* 3C-SiC, Mg<sub>Si</sub>, total magnetic moment 2 μB for q = 0 and 1 μB for q = -1: r²SCAN (remark: such energies were too low in their lab check) vertical optical emission energy, conduction band to defect, charge 0 before capture 0.96 eV, Franck-Condon photoionization energy for electron release from charge -1 1.36 eV, vertical photoluminescence energy for hole capture at charge -1 0.36 eV, vertical hole photoionization energy of the defect in charge state 0 0.77 eV
* beta-Ga2O3 (space group C2/m), Se on O's site, on the O site with 3 Ga neighbours at a mean 1.91 Å, net spin 1 μB at charge +3 and 0 μB at charge +2: DD-r2SCAN (remark: one charge is never the lowest (negative U); such values missed their lab check) vertical optical emission energy, conduction band to defect, charge +3 before capture 2.86 eV, Franck-Condon photoionization energy for electron release from charge +2 5.27 eV
* α-Al<sub>2</sub>O<sub>3</sub> (space group R-3c), V<sub>O</sub>-C<sub>O</sub> pair, total magnetic moment 0 μB for q = 0 and 1 μB for q = -1: DD-r2SCAN (remark: a lower electronic state was found; such values missed their lab check) vertical optical emission energy, conduction band to defect, charge 0 before capture 2.58 eV, Franck-Condon photoionization energy for electron release from charge -1 5.54 eV, vertical photoluminescence energy for hole capture at charge -1 4.61 eV, vertical hole photoionization energy of the defect in charge state 0 7.57 eV
* HfZrO4 (space group Pc), Sc on Hf's site next to a vacancy of O, on the O site with 2 Hf + 1 Zr neighbours at a mean 2.11 Å, net spin 1 μB at charge 0 and 0 μB at charge -1, in a metastable form at charge -1: r²SCAN (remark: the host also self-traps holes; such energies were too low in their lab check) vertical photoluminescence energy for hole capture at charge -1 2.87 eV, vertical hole photoionization energy of the defect in charge state 0 4.41 eV
* AlN, W<sub>Al</sub>, total magnetic moment 3 μB for q = 0 and 4 μB for q = -1: r²SCAN (remark: the spin is unsure; such energies were too low in their lab check) vertical optical emission energy, conduction band to defect, charge 0 before capture 0.18 eV, Franck-Condon photoionization energy for electron release from charge -1 1.82 eV, vertical photoluminescence energy for hole capture at charge -1 3.08 eV, vertical hole photoionization energy of the defect in charge state 0 4.73 eV
* Si, Sn<sub>Si</sub>-Se<sub>Si</sub> pair, total magnetic moment 1 μB for q = +1 and 0 μB for q = 0: HSE (remark: such energies were too low in their lab check) vertical optical emission energy, conduction band to defect, charge +1 before capture 0.17 eV, Franck-Condon photoionization energy for electron release from charge 0 0.21 eV, vertical photoluminescence energy for hole capture at charge 0 0.93 eV, vertical hole photoionization energy of the defect in charge state +1 0.96 eV
* monoclinic ZrO<sub>2</sub>, N<sub>i</sub>, total magnetic moment 0 μB for q = -1 and 1 μB for q = -2: DD-r2SCAN (remark: a lower electronic state was found; one charge is never the lowest (negative U); the host also self-traps holes; such values missed their lab check) vertical photoluminescence energy for hole capture at charge -2 1.44 eV
* monoclinic HfO2 (space group P21/c), Ti on Hf's site next to a vacancy of O, on the O site with 3 Hf neighbours at a mean 2.08 Å, net spin 0 μB at charge +2 and 1 μB at charge +1: DD-r2SCAN (remark: such values missed their lab check) vertical optical emission energy, conduction band to defect, charge +2 before capture 2.09 eV, Franck-Condon photoionization energy for electron release from charge +1 4.26 eV
* anatase TiO<sub>2</sub>, Co<sub>Ti</sub>, μ<sub>tot</sub>(q = +2) = 3 μB, μ<sub>tot</sub>(q = +1) = 2 μB, q = +1 in a metastable atomic configuration: r²SCAN (remark: the same atoms are lower as another defect; the spin is unsure; such energies were too low in their lab check) vertical optical emission energy, conduction band to defect, charge +2 before capture 1.45 eV
* beta-Si3N4 (space group P63/m), B on Si's site next to Si on N's site, on the N site with 3 Si neighbours at a mean 1.73 Å, net spin 1 μB at charge -1 and 0 μB at charge -2, in a metastable form at charge -2: DD-r2SCAN (remark: one charge is never the lowest (negative U); the same atoms are lower as another defect; such values missed their lab check) vertical optical emission energy, conduction band to defect, charge -1 before capture 0.53 eV, Franck-Condon photoionization energy for electron release from charge -2 2.00 eV, vertical photoluminescence energy for hole capture at charge -2 4.95 eV, vertical hole photoionization energy of the defect in charge state -1 6.42 eV
* MgO, Hf<sub>Mg</sub>, total magnetic moment 0 μB for q = +2 and 1 μB for q = +1: DD-r2SCAN (remark: such values missed their lab check) vertical optical emission energy, conduction band to defect, charge +2 before capture 0.62 eV, Franck-Condon photoionization energy for electron release from charge +1 3.36 eV, vertical photoluminescence energy for hole capture at charge +1 5.26 eV, vertical hole photoionization energy of the defect in charge state +2 8.00 eV
* α-quartz SiO<sub>2</sub> (space group P3<sub>2</sub>21), V<sub>Si</sub>-P<sub>Si</sub> pair, μ<sub>tot</sub>(q = -2) = 1 μB, μ<sub>tot</sub>(q = -3) = 0 μB, q = -2 in a metastable atomic configuration: HISS (remark: one charge is never the lowest (negative U); an unsure charge correction; such values missed their lab check) vertical optical emission energy, conduction band to defect, charge -2 before capture 1.91 eV, Franck-Condon photoionization energy for electron release from charge -3 4.84 eV, vertical photoluminescence energy for hole capture at charge -3 4.13 eV, vertical hole photoionization energy of the defect in charge state -2 7.06 eV